Computed values

Q: What does LDA on r²SCAN+rVV10 geometries give for a wurtzite-type Al₀.₆₇Sc₀.₃₃N(0001) capacitor with Ti-terminated TiN(111) electrodes at zero bias (8 cation planes thick, ordered alloy with zigzag chains of the rarer cation, rock-salt TiN strained to fit the film, single domain, with In in place of all the outermost cations at its top interface, polarized away from the top interface) (remark: not checked against measurements; the electrode is strained by up to 5.6%; an interface reacted)?
A: The n-type Schottky barrier shift at the top interface with respect to the stoichiometric case is 1.00 eV.

Task: estimate the r2SCAN result for a Zn atom (bonded to 4 O; 2.56 Å from the defect) at interstitial H (charge +1; as a hydroxyl; nearest metals Zn at 2.4 Å, Zn at 2.6 Å, Zn at 3.1 Å, Ga at 3.1 Å and Zn at 3.1 Å) in amorphous Ga-Zn oxide (Ga:Zn = 1:5) (remark: not checked against measurements; a learned potential made the glass; without the cell's charged background, about 0.2 eV higher per unit of positive charge; with the core hole its sign may differ).
Answer: initial-state Zn 1s core-level shift (CLS) from the mean Zn binding energy in the defect-free film 0.08 eV and Zn 1s binding energy shift in the initial-state approximation, relative to the same atom without the defect 0.25 eV

Task: estimate the HSE06 result for V_O + H near the interface of a-HfO₂ on a-SiO₂ (2.7 Å deep in a-HfO₂, measured from interface 1) (remark: one site in one model; includes a wider rearrangement of the stack; not checked against measurements).
Answer: Eb (positive if bound) vs. interstitial H 3.8 Å into amorphous HfO₂, EF at the conduction band minimum of amorphous HfO₂ 0.54 eV

Q: What does r2SCAN give for interstitial As at the perfect screw dislocation in Si [Fd-3m] (Burgers vector 1/2⟨110⟩, line along ⟨110⟩, core structure: glide set, reconstructed with a double period, one defect per 15.4 Å of line)?
A: The nearest-neighbour distance of As in the bulk, charge state 0 is 2.26 Å, the q_Löwdin(As), bulk, defect charge 0 is -0.04 e, the m_Hirshfeld(As) in the bulk, q = 0 is 0.35 Bohr magnetons and the relaxation volume in the bulk, charge state 0 is 19.9 Å3.

Task: estimate the r2SCAN result for La_ad on Si-terminated LaSi₂(101) (ThSi₂ prototype) (surface atoms repositioned to the most stable arrangement identified in the cell of the ideal termination) (remark: this method missed its lab check on pure metals' adatoms; its lowest form is La on Si's site plus Si adatom; a lower path may exist; uses lower magnetic states in which it wasn't relaxed; this form of the face wouldn't be stable in equilibrium).
Answer: Em (∥ [010]) 0.94 eV, activation energy Q for [010] diffusion, formation plus migration, at exact stoichiometry and 300 °C 2.07 eV, ETS − E(unreconstructed defect) for migration along [010] 0.50 eV, migration barrier perpendicular to [010] 1.22 eV, sum of formation and migration energies for diffusion across [010], stoichiometric composition at 300 °C 2.36 eV and migration barrier across [010] relative to the lowest metastable state on the path 0.79 eV

Task: estimate the optB88-vdW//rev-vdW-DF2 result for H elimination from adsorbed Si₂H₆ to adsorbed SiH₃SiH₂ on Si-terminated PtSi(011) (lattice axes b < a < c) carrying 5.1 F/nm² (supercell area of 1.58 nm²) (remark: the same calculation in rev-vdW-DF2 missed its lab check on clean surfaces' barriers).
Answer: reverse activation barrier from the separately adsorbed products 0.31 eV

Q: What does HSE06 (partly with r²SCAN force constants) + T-matrix and Boltzmann transport give for Zn at the Ga position (Zn_Ga) in corundum-type gallium oxide (q = +1, 2 unpaired e⁻, directional avg., excl. free-carrier scattering) (remark: the same calculation in r2SCAN missed its lab check on dopants that give free carriers; the defect's scattering is probably a little low; leaves out scattering by the defect's spin or reorientation; the change in the bonds probably reaches beyond the atoms calculated)?
A: The concentration of defects at which the phonon thermal conductivity at 300 K falls by 10% is 6.2e+19 cm⁻³.

Q: What does B3LYP-D4/C-PCM give for the Si-Si bond oxidation intermediate of SiH(SiH₃)₂-SiH₃ (cluster model of Si) with HO₂⁻ in aqueous solution (6 further explicit waters, etchant at 1 mol/L, multistep oxidation; at this point: with the bond whole)?
A: The Si–Si distance to the leaving group is 2.356 Å.

Task: estimate the transition-state theory on r²SCAN+rVV10 result for a single Nb adatom at a close-packed step of Cu(100) (remark: this method missed its lab check on barriers; the adatom is metastable, as it's lower once it enters or rearranges the surface; functionals disagree on its spin).
Answer: hopping rate per path along the step edge, at its foot, at 25 °C 1.8e+07 s⁻¹, hopping rate per path along the step edge, at its foot, at 100 °C 1.9e+08 s⁻¹, hopping rate per path along the step edge, at its foot, at 250 °C 2.9e+09 s⁻¹ and hopping rate per path along the step edge, at its foot, at 400 °C 1.3e+10 s⁻¹

Task: estimate the harmonic transition-state theory on r²SCAN+rVV10//rev-vdW-DF2 result for the reaction AlH3(N(CH3)3)* → AlH3* + N(CH3)3* on Al-terminated RuAl(100) precovered with 22.3 Ru per nm² (supercell area of 1.07 nm²) (remark: the same calculation in rev-vdW-DF2 missed its lab check on clean surfaces' barriers; the layer has a lower arrangement that the search missed; the program warned about an electronic state; the layer is metastable; may be too fast, as any rise to the separated fragments isn't counted).
Answer: base-10 logarithm of the reactive sticking coefficient at 300 °C 0.0

Task: estimate the HSE06 result for the H-Zn pair (Hᵢ–Zn_In) in bixbyite indium oxide [#206] (indium site having 6 oxygen neighbours, mean distance 2.19 Å, excess of spin-up over spin-down worth 1 μB at charge +1 and 0 μB at charge 0, charge 0 relaxed to a metastable form) (remark: from an extrapolated curve; such values missed their lab check).
Answer: ΔE_rel at q = +1, initial geometry q = 0 0.73 eV and HR factor, q = +1, starting at the q = 0 geometry 24

Task: estimate the r²SCAN with HSE06 band edges result for Bi at the Ca position (Bi_Ca) in calcium fluoride [#225] (remark: spin-orbit coupling matters here, and is left out; an unsure finite-size correction; the host's gap may be too narrow).
Answer: (3-/2-) defect level above the top of the valence band 8.01 eV and (3-/2-) defect level below the bottom of the conduction band 1.43 eV